DFT results

Crystal  Space group  System  Functional  Remark  Result  measured
NaAu3ZrSe4  P-43m  -  WC  -  ΔH_f -0.51 eV/atom  -
Dy2CuAu  Fm-3m  -  optPBE-vdW  -  D(E) averaged from about 0.2 eV below to about 0.2 eV above E_F 4.500 states/eV per atom; avg. Fermi velocity v_F 0.878 10⁵ m/s; spin polarization ratio near the Fermi energy -86.23 %; largest local magnetic moment (spin contribution) 4.523 Bohr magnetons  -
TiTa₄Mo  C2/m, no. 12  -1.5% [100] uniaxial strain  r²SCAN  -  cell length a 10.14 Å; unit cell dimension b 3.247 Å; c-axis length 6.647 Å; ρ 13.85 g cm⁻³; average nearest-neighbor distance ⟨d_NN⟩ 2.772 Å; shortest Mo nearest-neighbour distance 2.715 Å  -
Zr₂TaNbGe₂  Immm, no. 71  -  HSE06  -  volume per atom 18.5 Å³/atom  -
MgNi₂Al  P4/mmm, no. 123  -  r²SCAN  doubtful  c-axis length 6.170 Å  -
BaScAgS2Se  Cmcm  at 3 GPa  GGA-PBEsol  -  volume per atom 21.9 Å³/atom  -
ZrTa  P4/nmm, no. 129  -  EAM (force field)  -  C44 71.68 GPa; Poisson's ratio (Hill) 0.350; longitudinal sound speed in the polycrystalline material 4.405 km s⁻¹; transverse elastic wave velocity in the polycrystal 2.117 km s⁻¹; θ_D from the mean sound velocity 260.2 K  -
Ga₅N₃As₂  R3m, no. 160  -1% (10-10) biaxial strain  GGA-PBEsol  -  frequency of the lowest Γ-point optical mode (negative values denote imaginary frequencies) 40.88 cm⁻¹  -
ZrTe₃  P2₁/m, no. 11  -  LDA  -  calculated band gap 0.00 eV  band gap 0 eV (monoclinic, a metal, no gap)
NiIr₇  Fm-3m, no. 225  -  PET-OMat-S (machine-learned potential)  -  ΔH_f 0.04 eV/atom  -
LuInTa₂O₈  Cm, no. 8  -  r2SCAN+D3(BJ)-ATM  -  electron effective mass 1.33 m₀  -
V₃Ru  Immm, no. 71  -  GGA-PBEsol  -  volume per atom 12.9 Å³/atom  -